First-principles data

Compound; Symmetry; Method; Theoretical band gap [eV]
B1 In1 N2; P3m1; GW (G0W0@PBE); 1.61